Calculated properties

r2SCAN gives RhZrHf2 (No. 123) a 300 K lattice-scattering resistivity in the basal plane of 44.84 uOhm cm, an e-ph resistivity at 300 K (I ∥ c) of 55.32 uOhm cm and an electron mean free path (EMFP) at 300 K of 2.725 nm. r2SCAN gives NiIrMo2 (No. 123) a 300 K lattice-scattering resistivity in the basal plane of 11.90 uOhm cm, an e-ph resistivity at 300 K (I ∥ c) of 18.04 uOhm cm, an electron-phonon coupling constant λ of 0.452 and an electron mean free path (EMFP) at 300 K of 8.604 nm. r2SCAN gives CuBa (No. 166) a 300 K lattice-scattering resistivity in the basal plane of 30.58 uOhm cm, an e-ph resistivity at 300 K (I ∥ c) of 33.01 uOhm cm, an electron-phonon coupling constant λ of 0.177 and an electron mean free path (EMFP) at 300 K of 11.19 nm. r2SCAN predicts that TaAuPtPd (I-4m2) has a 300 K lattice-scattering resistivity in the basal plane of 36.58 uOhm cm, an e-ph resistivity at 300 K (I ∥ c) of 88.51 uOhm cm, an electron-phonon coupling constant λ of 0.509 and an electron mean free path (EMFP) at 300 K of 4.308 nm.